zinc-blende GeSi (space group F-43m), interstitial C, ordered model, charge +1, 1 unpaired electron, no free-carrier scattering, 1e20 defects/cm³; r²SCAN + T-matrix and Boltzmann transport (remark: this method missed its lab check on dopants that give free carriers; leaves out scattering by the defect's spin or reorientation; the real, disordered material conducts heat much less well); reduction in lattice thermal conductivity at room temperature 64 %; added lattice thermal resistivity Δ(1/κ$_L$) at room temperature 14 m K/kW
4H-SiC, chromium interstitial defect, 4H structure, +1 charge state, spin moment 1 μB, carrier scattering excluded, n$_{def}$ = 1×10²⁰ cm⁻³, isotropic average; HSE06 (partly with r²SCAN force constants) + T-matrix and Boltzmann transport (remark: the same calculation in r2SCAN missed its lab check on dopants that give free carriers; the defect's scattering is probably a little low; leaves out scattering by the defect's spin or reorientation); reduction in lattice thermal conductivity at room temperature 49 %; added lattice thermal resistivity Δ(1/κ$_L$) at room temperature 2.0 m K/kW
zinc-blende GaAs (space group F$\bar{4}$3m, cubic), gallium-site niobium, net charge +1, 1 unpaired e⁻, 1E20 defects/cc, free-carrier scattering omitted; r²SCAN + T-matrix and Boltzmann transport (remark: this method missed its lab check on dopants that give free carriers; the defect's scattering is probably a little low; leaves out scattering by the defect's spin or reorientation; sensitive to a small gap between the defect's levels); reduction in lattice thermal conductivity at room temperature 44 %; added lattice thermal resistivity Δ(1/κ$_L$) at room temperature 19 m K/kW
sphalerite ZnSe, zinc-site phosphorus, defects of charge +1 at 1 × 10²⁰ cm⁻³, no scattering by free electrons or holes; r²SCAN + T-matrix and Boltzmann transport (remark: this method missed its lab check on dopants that give free carriers; the defect's scattering is probably a little low); reduction in lattice thermal conductivity at room temperature 55 %; added lattice thermal resistivity Δ(1/κ$_L$) at room temperature 66 m K/kW
cubic BAs (space group F$\bar{4}$3m, cubic), boron-site sodium, defect charge -2, off-center Na resembling an interstitial next to a vacancy, scattering by free carriers excluded, 1e20 defects per cm³; PBEsol (partly with r²SCAN force constants) + T-matrix and Boltzmann transport (remark: the same calculation in r2SCAN missed its lab check on dopants that give free carriers; from a small supercell, whose images affect the defect strongly; rough, as a distortion around the defect is nearly unstable); reduction in lattice thermal conductivity at room temperature 93 %; added lattice thermal resistivity Δ(1/κ$_L$) at room temperature 10 m K/kW
zinc-blende BP (space group F-43m), interstitial Al, charge +2, 1 unpaired electron, no free-carrier scattering, 1e20 defects/cm³; r²SCAN + T-matrix and Boltzmann transport (remark: this method missed its lab check on dopants that give free carriers; leaves out scattering by the defect's spin or reorientation; the force constants are rough; sensitive to a small gap between the defect's levels); reduction in lattice thermal conductivity at room temperature 53 %; added lattice thermal resistivity Δ(1/κ$_L$) at room temperature 2.4 m K/kW
monoclinic Ga$_2$O$_3$, gallium-site manganese, neutral defect with 4 unpaired electrons on the octahedrally coordinated Ga site, at 1×10²⁰ cm⁻³, orientation-averaged; HSE06 (partly with r²SCAN force constants) + T-matrix and Boltzmann transport (remark: the same calculation in r2SCAN missed its lab check; leaves out scattering by the defect's spin or reorientation; probably a little high, from the phonon mesh); reduction in lattice thermal conductivity at room temperature 4.3 %; added lattice thermal resistivity Δ(1/κ$_L$) at room temperature 2.8 m K/kW
zinc-blende InAs (space group F$\bar{4}$3m, cubic), indium-site nickel, defect conc. 1E20/cm³, zero charge, 3 unpaired e⁻; PBEsol (partly with r²SCAN force constants) + T-matrix and Boltzmann transport (remark: the same calculation in r2SCAN missed its lab check; leaves out scattering by the defect's spin or reorientation; the change in the bonds probably reaches beyond the atoms calculated; from a small supercell, whose images affect the defect strongly; the host's gap nearly or wholly closes in this functional; sensitive to a small gap between the defect's levels); reduction in lattice thermal conductivity at room temperature 34 %; added lattice thermal resistivity Δ(1/κ$_L$) at room temperature 25 m K/kW
sapphire (Al$_2$O$_3$), oxygen-site sulfur, orientationally averaged, 1×10²⁰ cm⁻³ defects in the +4 charge state, S displaced on relaxation into an interstitial–vacancy-like pair, without phonon–carrier scattering; HSE06 (partly with r²SCAN force constants) + T-matrix and Boltzmann transport (remark: the same calculation in r2SCAN missed its lab check on dopants that give free carriers; the defect's scattering is probably a little low); reduction in lattice thermal conductivity at room temperature 38 %; added lattice thermal resistivity Δ(1/κ$_L$) at room temperature 16 m K/kW